Simulation summary

r2SCAN gives a (101)-oriented monoclinic Ca2Pt2Ge surface [C2/c] a work function of 3.28 eV.

r2SCAN gives a (001)-oriented tetragonal BaGdSb surface [I4/mmm] a work function of 1.88 eV.

r2SCAN gives the (100) surface of MnIrO4 [I41md] a work function of 6.44 eV.

r²SCAN+rVV10 gives the (10-14) surface of Mg2BiN [R-3m] a work function of 3.88 eV.

r2SCAN predicts that a (001)-oriented orthorhombic Ti2NbTl surface [Cmcm] has a work function of 4.29 eV.

r2SCAN predicts that a (11-20)-oriented hexagonal BaAu5 surface [P6/mmm] has a work function of 4.24 eV.

r2SCAN predicts that a (100)-oriented tetragonal Mn2Ga3 surface [P4/m] has a work function of 4.65 eV.

r2SCAN gives a (20-1)-oriented monoclinic Li3CaGa2 surface [C2/m] a work function of 2.72 eV.

r2SCAN predicts that a (110)-oriented orthorhombic FeRh6B3 surface [Cmc21] has a work function of 4.68 eV.

r2SCAN gives the (011) surface of B19 TiPd [Pmma] a work function of 4.09 eV.

r2SCAN gives a (021)-oriented orthorhombic ZrIrZn surface [Cmcm] a work function of 3.44 eV.

r2SCAN gives a (105)-oriented tetragonal Sc4TiNi5 surface [P4/mmm] (spin polarisation off) a work function of 3.63 eV.

r2SCAN predicts that the (12-32) surface of Cr5Ga [P-3m1] has a work function of 3.96 eV.

r2SCAN gives a (100)-oriented orthorhombic YMoC2 surface [Pnma] a work function of 4.09 eV.

r2SCAN gives a (110)-oriented D011 NiAl3 surface (spin polarisation off) a work function of 4.25 eV.

r2SCAN predicts that a (111)-oriented antiperovskite Fe3SnC surface has a work function of 4.75 eV.

r2SCAN gives a (01-11)-oriented trigonal Fe7Co2 surface [P-3m1] a work function of 3.89 eV.

r2SCAN gives a (10-12)-oriented hexagonal Ti10Al3Sb3 surface [P-62m] a work function of 4.17 eV.

r2SCAN gives a (100)-oriented tetragonal Zr4MnCu surface [P4/mcc] a work function of 3.65 eV.

r2SCAN predicts that a (02-27)-oriented rhombohedral Fe6Co surface [R-3m] has a work function of 3.73 eV.

r2SCAN gives the (21-30) surface of CaNi5 [P6/mmm] a work function of 3.60 eV.

r2SCAN predicts that a (103)-oriented tetragonal Mn2Rh surface [I4/mmm] has a work function of 4.32 eV.

r2SCAN gives a (211)-oriented tetragonal NbRh4Pt4 surface [I4/mmm] a work function of 4.69 eV.

r2SCAN predicts that a (010)-oriented orthorhombic La2Ru surface [Pnma] has a work function of 2.70 eV.

r2SCAN gives a (132)-oriented orthorhombic Fe4O5 surface [Cmcm] a work function of 4.01 eV.

r2SCAN predicts that the (11-1) surface of TiTa2C2 [C2/c] has a work function of 3.56 eV.

r2SCAN predicts that a (111)-oriented orthorhombic LaSnBi surface [Cmcm] has a work function of 3.73 eV.

r2SCAN predicts that the (031) surface of V2IrB2 [Pnnm] has a work function of 4.89 eV.

r2SCAN gives the (105) surface of LiAu7Al2 [I4/mmm] a work function of 4.51 eV.

PBEsol predicts that a (211)-oriented tetragonal CoGa4Al surface [I4/mcm] (spin polarisation off) has a work function of 4.31 eV.

r2SCAN gives a (130)-oriented post-perovskite CaIrO3 surface a work function of 3.74 eV.

r2SCAN predicts that the (110) surface of TiFeSb [F-43m] has a work function of 4.12 eV.